Simulation summary

## Ni1 Si1 Ta1(013) slab (Pnma, no. 62), spin polarisation off
r2SCAN results
work function: 4.5 eV

## Co1 Pd1 Zr4(100) slab (P4/mcc, no. 124), spin polarisation off
r2SCAN results
work function: 3.7 eV